Ga at the As site near the interface of pseudomorphic Al₀.₂₅Ga₀.₇₅As on a GaAs(001) substrate, 0.9 Å into the GaAs from interface 1, site bonded to 4 Ga by TASK (remark: one site in one model; not converged with the cell's size; the same calculation in HSE06 missed its lab check) → thermodynamic charge transition level ε(0/-1) referenced to the GaAs valence band maximum 0.26 eV, thermodynamic charge transition level ε(-1/-2) referenced to the GaAs valence band maximum 0.69 eV
gallium occupying an arsenic lattice site near the interface of Al₂O₃ on As-terminated GaAs(001), 6.5 Å into the GaAs from interface 2, the lower As-terminated (001) face of GaAs against Al2O3, at a site bonded to 4 Ga by HISS (remark: one site in one model; the same calculation in HSE06 missed its lab check) → thermodynamic charge transition level ε(-1/-2) referenced to the GaAs valence band maximum 0.96 eV
H interstitial near the interface of fully strained In₀.₅Ga₀.₅P on GaAs(001), 5.3 Å deep on the In₀.₅Ga₀.₅P side of interface 1, q = +1 bonds to 1 P, q = -1 bonds to 1 Ga by HSE (remark: one site in one model; a metastable level; its depth differs with its charge; this method missed its lab check) → thermodynamic charge transition level ε(+1/0) referenced to the GaAs valence band maximum 1.22 eV, energy from the +1/0 defect transition level up to the GaAs CBM 0.03 eV, thermodynamic charge transition level ε(+1/0) referenced to the In₀.₅Ga₀.₅P valence band maximum 1.57 eV, energy from the +1/0 defect transition level up to the In₀.₅Ga₀.₅P CBM 0.19 eV, thermodynamic charge transition level ε(0/-1) referenced to the GaAs valence band maximum 0.50 eV, energy from the 0/-1 defect transition level up to the GaAs CBM 0.75 eV
HfO₂/GaAs(110) interface with a nearby arsenic vacancy, 5.0 Å deep in GaAs, measured from interface 1 (upper (110) face of GaAs against HfO₂), 4 Ga neighbours by HISS (remark: one site in one model; the same calculation in HSE06 missed its lab check) → thermodynamic charge transition level ε(+3/+1) referenced to the GaAs valence band maximum 0.13 eV, thermodynamic charge transition level ε(+1/-1) referenced to the GaAs valence band maximum 1.05 eV